Q: What does harmonic transition-state theory on RPBE//rev-vdW-DF2 give for the reaction Ru(cyclo[C(CH(CH3)2)CHCHC(CH2)CHCH])(chd)* → Ru(chd)* + cyclo[C(CH(CH3)2)CHCHC(CH2)CHCH]* on Ru(0001) (chd: 1,3-cyclohexadiene) (remark: an adsorbate's ring lies on the surface, and has nearly left its metal)?
A: The log10 k_f(200 °C) in s⁻¹ is 8.2, the log10 k_f(300 °C) in s⁻¹ is 9.0 and the log10 k_f(400 °C) in s⁻¹ is 9.6.